Sn₃Ti₅Li (P6̄2m); PBE; theoretical density: 6.06 g/cm3; energy above the convex hull of competing phases: 32 meV atom⁻¹; cohesive energy per atom: 4.49 eV atom⁻¹; total density of states (TDOS) at E_F: 1.09 per eV per atom
BiPd (P2₁3); r2SCAN; theoretical density: 12.12 g/cm3; energy above the convex hull of competing phases: 167 meV atom⁻¹; cohesive energy per atom: 3.32 eV atom⁻¹; total density of states (TDOS) at E_F: 0.25 per eV per atom; vs measured: BiPd (sobolevskite, P63/mmc): density 11.88 g/cm³ (X-ray density)
BiMn₂O₆P (Cmc2₁); r2SCAN+U; theoretical density: 5.60 g/cm3
V₂PaO₆ (P3̄1m); r2SCAN; theoretical density: 6.81 g/cm3; cohesive energy per atom: 6.75 eV atom⁻¹; total density of states (TDOS) at E_F: 0.672 per eV per atom
CrMn₂O₄ (C2/c); r2SCAN+U; theoretical density: 4.88 g/cm3; energy above the convex hull of competing phases: 8 meV atom⁻¹
LaPdHg2 (Cmcm); PBE; theoretical density: 11.29 g/cm3; energy above the convex hull of competing phases: -35 meV atom⁻¹; cohesive energy per atom: 2.68 eV atom⁻¹; total density of states (TDOS) at E_F: 0.45 per eV per atom
PdScTh (Pnma); r2SCAN; theoretical density: 8.81 g/cm3; energy above the convex hull of competing phases: 72 meV atom⁻¹; cohesive energy per atom: 5.22 eV atom⁻¹; total density of states (TDOS) at E_F: 1.05 per eV per atom
K3CrOF5 (P-1); r2SCAN+U; theoretical density: 2.85 g/cm3; energy above the convex hull of competing phases: 105 meV atom⁻¹